DFT results

Al3B5C in Amm2 (+3% biaxial strain in the (001) plane, other dimensions held) was studied in DFT-PBE, where its N(E) within ~0.2 eV of E_F equals 0.183 states/eV per atom, its elastic strain energy equals 18.51 meV/atom and its half-trace of the in-plane stress tensor (compression negative) equals 10.87 GPa.

the niobium molybdenum nitride NbMoN₂ in #156 was studied in LAK, where its N(E) within ~0.2 eV of E_F equals 0.568 states/eV per atom and its average electron speed at the Fermi level equals 3.295 10⁵ m/s.

Within rSCAN, the tungsten zirconium sulfide W₂ZrS₆ in #156 (remark: doubtful) is found to have a N(E) within ~0.2 eV of E_F of 0.121 states/eV per atom.

intermetallic Fe₂Co₃Ni₃ in #115 was studied in DFT-PBEsol, where its N(E) within ~0.2 eV of E_F equals 0.774 states/eV per atom, its degree of spin polarisation around E_F equals -50.62 % and its maximum local spin moment equals 2.691 μB.

the tungsten vanadium nitride WVN₂ in #194 (under uniaxial strain of +2.4% in the [11-20] direction) was studied in LAK, where its N(E) within ~0.2 eV of E_F equals 0.264 states/eV per atom.

cubic chromium nitride was studied in DFT-PBEsol (remark: not the ground state; doubtful), where its N(E) within ~0.2 eV of E_F equals 1.119 states/eV per atom and its degree of spin polarisation around E_F equals 51.71 %.

Within PBEsol+SOC, the tantalum niobium phosphide TaNbP₂ in #187 is found to have a N(E) within ~0.2 eV of E_F of 0.178 states/eV per atom and an average electron speed at the Fermi level of 3.161 10⁵ m/s.

Within DFT-PBE, intermetallic In₃AuSn in #8 is found to have a N(E) within ~0.2 eV of E_F of 0.441 states/eV per atom.